DFT results

* tetragonal Sn2Ra3O5S2 in I4/mmm: G0W0 from r2SCAN calculated G0W0 band gap used for the impact ionization rates 1.75 eV, fast impact ionisation onset E_onset for holes (G₀W₀) 5.1 eV, G0W0 electron lifetime at 15 eV above the CBM 2.26 fs